First-principles data

formula & system & method & remark & IR intensity loss per cell (equivalent single line of the same peak height) [km/mol] \\
\hline
α-cristobalite SiO2(101) surface with 4.9 single silanol groups per nm² & loss peak (mostly the antisymmetric C-H stretch of CH3 bonded to C) in the infrared difference spectrum (after less before, reacting groups only, field normal to the surface, 20 cm-1 line width) of the step O-Hf(NEtMe)(OH)2* + H2O → O-Hf(OH)3* + HNEtMe (earlier: Hf(NEtMe)4 binds at O-H and loses NEtMe as HNEtMe, then H2O replaces the grafted group's NEtMe with OH, releasing HNEtMe (twice)), simulation cell of 1.6 nm² & r2SCAN+rVV10 & not checked against measurements; the product may have lower forms & 29 \\
(0001) surface of β-Si3N4 bearing 6.0 NH2 and 6.0 NH per square nanometer & loss peak (mostly the antisymmetric N-H stretch of weakly hydrogen-bonded NH2 bonded to Si) in the infrared difference spectrum (after less before, reacting groups only, field normal to the surface, 20 cm-1 line width) of the step N-H* + Ru(EtCp)(dmpd) → N-Ru(EtCp)* + Hdmpd (dmpd = 2,4-dimethylpentadienyl), simulation cell of 1.5 nm² & r2SCAN+rVV10 & not checked against measurements; the product may have lower forms & 7.7 \\
AlN(10-10), with one NH2 on each top Al and one H on each top N & loss peak (mostly the scissor of NH2 bonded to Al) in the infrared difference spectrum (after less before, reacting groups only, field normal to the surface, 20 cm-1 line width) of the step N-H* + N-Hf(NH2)3* → (N)2Hf(NH2)2* + NH3 (earlier: HfCl4 binds at N-H and loses Cl as HCl, then NH3 replaces the grafted group's Cl with NH2, releasing HCl (three times)), 0.9 nm² cell & r2SCAN+rVV10 & not checked against measurements; the product may have lower forms & 21 \\
Ru(0001) (clean) & loss peak (mostly the umbrella of CH3 bonded to three Ru) in the infrared difference spectrum (after less before, reacting groups only, field normal to the surface, 20 cm-1 line width) of the step AlMe2* → AlMe* + Me* (earlier: AlMe3 monomer dissociates at its bond to Me), simulation cell of 1.0 nm² & r2SCAN+rVV10 & not checked against measurements; one Me had left the Al atom beforehand, which the equation doesn't show; other bonds also changed, which the equation doesn't show; the product may have lower forms & 6.8 \\